Calculated properties

HSE gives Cu2ScCaSi2 (space group No. 164) (keeping the CaScCu2Ge2 lattice) (remark: without LO-TO splitting) a highest zone-center phonon frequency of 309 cm⁻¹.